First-principles data

DFT-r2SCAN predicts that the (11-21) surface of SrAg5 [P6/mmm] has an E_vac − EF of 3.6 eV.
r2SCAN+rVV10 predicts that magnesium oxide [F-43m] has a D_calc of 2.83 g/cc, a formation energy with respect to competing phases of 171 meV/atom and a cohesion energy of 5.19 eV/atom. Measurements on MgO (Fm-3m) find a cohesive energy of 5.2 eV per atom (from formation heats). Measurements on MgO (periclase, Fm-3m) find a density of 3.58 g/cm³ (298 K).
DFT-HSE06 predicts that La16Ga15AlO48 [R-3] has a net magnetic moment μ of 0.0 μB/atom.
DFT-r2SCAN predicts that Zn3N2 [Ia-3] has a D_calc of 6.49 g/cc, a formation energy with respect to competing phases of -23 meV/atom and a cohesion energy of 2.83 eV/atom. In the lab, it shows a density of 6.22 g/cm³ (cubic D5_3 type).
DFT-HSE06 gives Ba3In2WO9 [P-3m1] an electron complexity factor (HSE06) of 4.4, a HSE06 electron effective mass along the lightest direction of 2.00 m0, a largest principal electron effective mass (HSE06) of 39.2 m0, a HSE06 minimum direct CB1–CB2 splitting near the CBM of 0.14 eV, an assured Fermi surface complexity factor for electrons from HSE06 of 0.6 and an assured HSE06 electron DOS effective mass of 3.12 m0.
r2SCAN+rVV10 predicts that Th5PSe4 [I4/mmm] has a modulus of rigidity (G) of 35 GPa and a modulus of elasticity of 96 GPa.
the study of doping limits (r2SCAN, against HSE06's band edges) predicts that Ca5ZnO6 [C2/m] has an EC − EF at the n-type doping limit of 1.53 eV and a p-type pinning energy relative to the VBM of 0.72 eV.
r2SCANh gives CaTm2Te4 [P2/m] a D_calc of 6.22 g/cc. As measured, CaTm2Te4 (rhombohedral) has a density of 6.27 g/cm³.
DFT-r2SCAN gives Na4IrO4 [I4/m] a calculated energy gap of 1.1 eV.
DFT-HSE06 predicts that BaAl2Te4 [P4/nbm] has a calculated minimum direct band gap of 2.26 eV.
DD-r2SCANH with spin-orbit coupling predicts that LaMgAl3O7 [Cmm2] has a lowest direct band-to-band transition energy minus band gap in DD-r2SCANH of 0.14 eV.
DFT-r2SCAN predicts that Ag [Fm-3m] has a mean formation energy of a set of vacancies of 0.87 eV.
DFT-r2SCAN predicts that PbMgO3(11-20) surface [R3c] has a valence band maximum below the vacuum level of 7.2 eV.
r2SCAN+rVV10 gives Mg2CdZn2S5 [I-4m2] an enthalpy of formation of -1.2 eV/atom.
G₀W₀@r2SCAN (with r2SCAN's spin-orbit coupling added) predicts that double perovskite Sr2LuBiO6 has a calculated Eg^dir (G0W0+SOC) of 3.95 eV and a calculated difference between the direct and fundamental band gaps (G0W0+SOC) of 0.20 eV.
DFT-r2SCAN gives SrRuF6 [P-1] a calculated energy gap of 0.7 eV.
DFT-r2SCAN gives Pt5CdSi(113) surface [P4/mmm] an E_vac − EF of 5.1 eV.
DFT-r2SCAN gives RbNaSmTaO5 [P4/nmm] an OH adsorption free energy of 0.93 eV, a η_OER of 1.25 V, a reaction Gibbs energy ΔG of the OH-to-O step of 2.48 eV and an absolute deviation of the OH* → O* reaction free energy from 1.6 eV of 0.88 eV.
DFT-r2SCAN gives Ce5Ru3Al2 [P1] a D_calc of 7.56 g/cc and a cohesion energy of 5.09 eV/atom.
DFT (LDA) predicts that Sc4HfN4 [I4/m] has a net magnetic moment μ of 0.0 μB/atom.
DFT-r2SCAN gives Zr2O(023) surface [Pbcn] a γ_surf of 1.9 J m⁻².
r2SCAN+rVV10 gives SrPdF5(100) surface [C2/c] an E_vac − E_CBM (semilocal DFT) of 6.41 eV and an IE (semilocal DFT) of 7.58 eV.
DFT-r2SCAN predicts that Sr16Rh8Ta7AsO48(100) surface [I4/m] has a γ_surf of 1.5 J m⁻².
DFT-r2SCAN predicts that K3Zn2F7 [I4/mmm] has a bulk modulus K of 63 GPa.